We ran r2SCAN meta-GGA on N on O's site next to W on Hf's site in HfZrO4 (space group Pc) (polar orthorhombic phase, Hf and Zr in alternate (001) planes, charge 0, at a 3-fold site of O, C1 symmetry) and found that its bond length N-W (at the defect) is 1.779 Å and its net spin moment is 1 μB.